## H3PO4-promoted aqueous-phase hydrolysis of the Si-N linkage in the Si(NH2)3-NHBH2 cluster representing SiBN, 3 additional explicit water molecules, 1 M etchant, associative mechanism
r²SCAN-D4/SMD//B3LYP-D4 results
remark: this method missed its lab check
Gibbs energy of the fourth transition state relative to the separated reactants (Si-O forms and H transfer, 25 °C): -24.8 kJ/mol
Gibbs energy of the fourth intermediate relative to the separated reactants (adduct, 25 °C): -95.8 kJ/mol
Gibbs energy of the fifth transition state relative to the separated reactants (H transfer, 25 °C): -31.3 kJ/mol
Gibbs energy of the fifth intermediate relative to the separated reactants (adduct, 25 °C): -30.4 kJ/mol
Gibbs energy of the sixth transition state relative to the separated reactants (Si-N breaks, 25 °C): -18.7 kJ/mol
Gibbs energy of the product complex relative to the separated reactants (25 °C): -133.4 kJ/mol

## aqueous-phase acidic hydrolysis of the silicon–nitrogen bond by H3O⁺ in silicon nitride modeled as the SiF3-NHSiF3 cluster, 3 additional explicit water molecules, 1 M etchant, associative mechanism
PBE0-D3(BJ)/SMD//B3LYP-D4 results
remark: this method missed its lab check; probably too high, as the hydronium must stay beside the bond
Gibbs energy of the fourth transition state relative to the separated reactants (Si-N breaks, 25 °C): 34.7 kJ/mol
Gibbs energy of the product complex relative to the separated reactants (25 °C): 9.1 kJ/mol

## Si-N cleavage reaction in silicon nitride wet etching by aqueous HF2⁻ (model cluster SiF3-N(SiH3)2), 6 additional explicit water molecules, 1 M etchant, associative mechanism
r²SCAN-D4/SMD//B3LYP-D4 results
remark: this method missed its lab check
Gibbs energy of the fourth transition state relative to the separated reactants (Si-N breaks, 25 °C): -41.5 kJ/mol
Gibbs energy of the product complex relative to the separated reactants (25 °C): -55.4 kJ/mol